Computed values

amorphous phase of In-Ga-Zn-O with 1:3:6 cation stoichiometry, O atom (bonded to 1 In and 3 Zn at 1.85 to 2.18 Å), pristine, quenched model 8 by r²SCAN (remark: such values missed their lab check; a learned potential made the glass) => quadrupole coupling C_Q of ¹⁷O -1.59 MHz, field-gradient asymmetry η 0.75
amorphous In-Ga-Zn oxide (In:Ga:Zn = 5:1:6), O atom (bonded to 3 In and 1 Zn; 2.75 Å from the defect) at an O vacancy with one H 2.6 Å away (charge -1; as H on metal; the missing O was bonded to 2 In and 2 Zn; the metals nearest to the vacant site are In at 1.6 Å, In at 1.9 Å, Zn at 2.6 Å, Zn at 2.7 Å and Zn at 2.9 Å) by LAK on r2SCAN geometries (remark: such values missed their lab check; a learned potential made the glass; it may ionize in a larger cell; metals trap two of the electrons, and in HSE06 such forms are almost never as stable as charge +1) => quadrupole coupling C_Q of ¹⁷O 1.60 MHz
In-Zn-O in the amorphous phase (In:Zn at. ratio 5:1), O atom (bonded to 3 In at 2.08 to 2.14 Å), pristine, quenched model 4 by HSE06 on r2SCAN geometries (remark: such values missed their lab check; a learned potential made the glass) => quadrupole coupling C_Q of ¹⁷O 5.27 MHz
Ga-Zn-O in the amorphous phase (Ga:Zn at. ratio 2:1), O atom (bonded to 2 Ga and 2 Zn; 3.68 Å from the defect) at an O vacancy holding one H (charge +1; as H on metal; the missing O was bonded to 2 Ga and 1 Zn; nearest metals Zn at 1.9 Å, Ga at 2.0 Å, Ga at 2.5 Å, Ga at 3.1 Å and Ga at 3.2 Å) by LAK on r2SCAN geometries (remark: such values missed their lab check; a learned potential made the glass) => quadrupole coupling C_Q of ¹⁷O 1.56 MHz
amorphous In-Ga-Zn oxide (In:Ga:Zn = 1:3:2), O atom (bonded to 1 In and 2 Ga; 2.52 Å from the defect) at interstitial H (charge -1; as H on metal; nearest metals Zn at 1.8 Å, In at 2.0 Å, Zn at 2.6 Å, Ga at 2.8 Å and Ga at 2.9 Å) by LAK on r2SCAN geometries (remark: such values missed their lab check; a learned potential made the glass; usually not the lowest form at this charge) => quadrupole coupling C_Q of ¹⁷O 4.50 MHz
amorphous phase of In-Ga-Zn-O with 5:1:3 cation stoichiometry, O atom (bonded to 1 In and 2 Zn at 1.90 to 2.05 Å), pristine, quenched model 5 by r²SCAN (remark: such values missed their lab check; a learned potential made the glass) => quadrupole coupling C_Q of ¹⁷O 4.47 MHz, field-gradient asymmetry η 0.35
Ga-Zn-O in the amorphous phase (Ga:Zn at. ratio 1:5), O atom (neighbours Ga at 1.84 Å (which has 4 O), Zn at 1.91 Å (3 O), Zn at 1.99 Å (4 O); 3.03 Å from the defect) at an O vacancy (charge +2; the missing O was bonded to 1 Ga and 3 Zn; nearest metals Zn at 2.3 Å, Zn at 2.4 Å, Zn at 2.5 Å, Ga at 3.1 Å and Zn at 3.4 Å) by LAK on r2SCAN geometries (remark: such values missed their lab check; a learned potential made the glass; includes a lasting rearrangement of the glass) => quadrupole coupling C_Q of ¹⁷O -2.94 MHz, field-gradient asymmetry η 0.82
amorphous phase of In-Ga-Zn-O with 2:3:1 cation stoichiometry, O atom (bonded to 3 Ga; 3.32 Å from the defect) at interstitial H (charge -1; as H on metal; nearest metals In at 1.7 Å, Zn at 2.7 Å, Zn at 2.9 Å, Ga at 3.3 Å and Ga at 3.8 Å) by r²SCAN (remark: such values missed their lab check; a learned potential made the glass; usually not the lowest form at this charge; includes a lasting rearrangement of the glass) => quadrupole coupling C_Q of ¹⁷O 5.12 MHz, field-gradient asymmetry η 0.39
amorphous phase of In-Ga-Zn-O with 2:1:3 cation stoichiometry, O atom (bonded to 2 In and 1 Zn; to 3 In and 1 Zn without the defect; 2.09 Å from the defect) at an O vacancy (charge +2; the missing O was bonded to 3 In and 1 Zn; nearest metals Zn at 2.1 Å, In at 2.2 Å, In at 2.4 Å, In at 2.6 Å and In at 3.5 Å) by r²SCAN (remark: such values missed their lab check; a learned potential made the glass; includes a lasting rearrangement of the glass) => quadrupole coupling C_Q of ¹⁷O 5.93 MHz, field-gradient asymmetry η 0.15
In-Zn-O in the amorphous phase (In:Zn at. ratio 1:1), O atom (bonded to 2 In and 2 Zn; 2.77 Å from the defect) at an O vacancy with one H 2.0 Å away (charge -1; as H on metal; the missing O was bonded to 1 In and 3 Zn; the metals nearest to the vacant site are In at 1.6 Å, Zn at 1.9 Å, Zn at 2.1 Å, Zn at 2.6 Å and Zn at 3.3 Å) by LAK on r2SCAN geometries (remark: such values missed their lab check; a learned potential made the glass; it may ionize in a larger cell; metals trap two of the electrons, and in HSE06 such forms are almost never as stable as charge +1; the sign means little, as η is near 1) => quadrupole coupling C_Q of ¹⁷O 1.30 MHz
amorphous Ga-Zn oxide (Ga:Zn = 1:1), O atom (bonded to 1 Ga and 3 Zn; 3.40 Å from the defect) at an O vacancy (charge 0; the missing O was bonded to 4 Zn; nearest metals Zn at 1.8 Å, Zn at 1.8 Å, Zn at 1.9 Å, Zn at 3.0 Å and Ga at 3.3 Å) by LAK on r2SCAN geometries (remark: such values missed their lab check; a learned potential made the glass; the sign means little, as η is near 1) => quadrupole coupling C_Q of ¹⁷O 2.27 MHz
amorphous Ga2O3, O atom (bonded to 3 Ga at 1.85 to 1.91 Å), defect-free, quenched sample 8 by r²SCAN (remark: such values missed their lab check; a learned potential made the glass) => quadrupole coupling C_Q of ¹⁷O 4.75 MHz, field-gradient asymmetry η 0.23
amorphous In-Ga-Zn oxide (In:Ga:Zn = 2:1:2), O atom (bonded to 1 In, 1 Ga and 1 Zn at 1.84 to 2.11 Å), defect-free, quenched sample 5 by HSE06 on r2SCAN geometries (remark: such values missed their lab check; a learned potential made the glass) => quadrupole coupling C_Q of ¹⁷O 5.80 MHz
In-Ga-O in the amorphous phase (In:Ga at. ratio 1:2), O atom (bonded to 3 Ga; 2.72 Å from the defect) at interstitial H (charge -1; as a hydroxyl; nearest metals Ga at 2.4 Å, Ga at 2.4 Å, Ga at 2.5 Å, Ga at 2.7 Å and In at 2.9 Å) by HSE06 on r2SCAN geometries (remark: such values missed their lab check; a learned potential made the glass; metals trap two of the electrons, and in HSE06 such forms are almost never as stable as charge +1; includes a lasting rearrangement of the glass) => quadrupole coupling C_Q of ¹⁷O 6.20 MHz
Ga-Zn-O in the amorphous phase (Ga:Zn at. ratio 5:1), O atom (bonded to 3 Ga; 3.00 Å from the defect) at an O vacancy holding one H (charge +1; as H on metal; the missing O was bonded to 3 Ga; nearest metals Ga at 1.7 Å, Ga at 1.8 Å, Ga at 2.6 Å, Ga at 3.3 Å and Ga at 3.4 Å) by HSE06 on r2SCAN geometries (remark: such values missed their lab check; a learned potential made the glass; includes a lasting rearrangement of the glass) => quadrupole coupling C_Q of ¹⁷O -2.58 MHz
Ga-Zn-O in the amorphous phase (Ga:Zn at. ratio 1:2), O atom (bonded to 1 Ga and 2 Zn; 3.48 Å from the defect) at an O vacancy (charge 0; the missing O was bonded to 1 Ga and 2 Zn; nearest metals Ga at 1.5 Å, Zn at 1.5 Å, Zn at 1.9 Å, Ga at 3.0 Å and Zn at 3.3 Å) by r²SCAN (remark: such values missed their lab check; a learned potential made the glass; the sign means little, as η is near 1) => quadrupole coupling C_Q of ¹⁷O 4.47 MHz, field-gradient asymmetry η 0.91
amorphous In2O3, O atom (bonded to 4 In; 2.62 Å from the defect) at an O vacancy holding one H (charge +1; as H on metal; the missing O was bonded to 4 In; nearest metals In at 2.3 Å, In at 2.4 Å, In at 2.5 Å, In at 2.5 Å and In at 3.0 Å) by HSE06 on r2SCAN geometries (remark: such values missed their lab check; a learned potential made the glass) => quadrupole coupling C_Q of ¹⁷O 2.55 MHz
amorphous In-Zn oxide (In:Zn = 2:1), O atom (bonded to 4 In; 2.84 Å from the defect) at an O vacancy (charge +2; the missing O was bonded to 3 In; nearest metals In at 2.4 Å, In at 2.5 Å, Zn at 2.8 Å, In at 3.2 Å and In at 3.4 Å) by LAK on r2SCAN geometries (remark: such values missed their lab check; a learned potential made the glass) => quadrupole coupling C_Q of ¹⁷O 3.24 MHz
amorphous phase of In-Ga-Zn-O with 4:1:1 cation stoichiometry, O atom (bonded to 1 In, 1 Ga and 1 Zn at 1.82 to 2.10 Å), pristine, quenched model 7 by HSE06 on r2SCAN geometries (remark: such values missed their lab check; a learned potential made the glass) => quadrupole coupling C_Q of ¹⁷O 5.82 MHz
amorphous phase of In-Ga-Zn-O with 1:4:1 cation stoichiometry, O atom (bonded to 2 Ga and 1 Zn; 3.60 Å from the defect) at interstitial H (charge +1; as a hydroxyl; nearest metals Ga at 2.3 Å, In at 2.5 Å, In at 2.5 Å, Ga at 2.6 Å and Ga at 2.8 Å) by LAK on r2SCAN geometries (remark: such values missed their lab check; a learned potential made the glass) => quadrupole coupling C_Q of ¹⁷O 5.13 MHz
amorphous phase of In-Ga-Zn-O with 3:1:2 cation stoichiometry, O atom (bonded to 3 In and 1 Zn; 3.54 Å from the defect) at an O vacancy with one H 2.0 Å away (charge -1; as H on metal; the missing O was bonded to 3 In; the metals nearest to the vacant site are In at 1.7 Å, In at 1.7 Å, In at 2.2 Å, Ga at 3.6 Å and Ga at 3.6 Å) by HSE06 on r2SCAN geometries (remark: such values missed their lab check; a learned potential made the glass; metals trap two of the electrons, and in HSE06 such forms are almost never as stable as charge +1) => quadrupole coupling C_Q of ¹⁷O -1.70 MHz
amorphous phase of In-Ga-Zn-O with 3:1:1 cation stoichiometry, O atom (bonded to 2 In, 1 Ga and 1 Zn; 3.56 Å from the defect) at an O vacancy with one H 2.8 Å away (charge -1; as H on metal; the missing O was bonded to 3 In; the metals nearest to the vacant site are In at 1.6 Å, In at 1.8 Å, In at 2.3 Å, In at 3.2 Å and Ga at 3.6 Å) by r²SCAN (remark: such values missed their lab check; a learned potential made the glass; it may ionize in a larger cell; metals trap two of the electrons, and in HSE06 such forms are almost never as stable as charge +1; the sign means little, as η is near 1) => quadrupole coupling C_Q of ¹⁷O 2.86 MHz, field-gradient asymmetry η 0.97
amorphous phase of In-Ga-Zn-O with 3:2:1 cation stoichiometry, O atom (bonded to 2 In, 1 Ga and 1 Zn at 1.90 to 2.27 Å), pristine, quenched model 3 by HSE06 on r2SCAN geometries (remark: such values missed their lab check; a learned potential made the glass; the sign means little, as η is near 1) => quadrupole coupling C_Q of ¹⁷O -3.82 MHz
amorphous In-Zn oxide (In:Zn = 1:5), O atom (bonded to 4 Zn; 3.19 Å from the defect) at interstitial H (charge +1; as a hydroxyl; nearest metals Zn at 2.3 Å, Zn at 2.4 Å, Zn at 2.8 Å, Zn at 2.8 Å and Zn at 2.8 Å) by HSE06 on r2SCAN geometries (remark: such values missed their lab check; a learned potential made the glass) => quadrupole coupling C_Q of ¹⁷O 2.25 MHz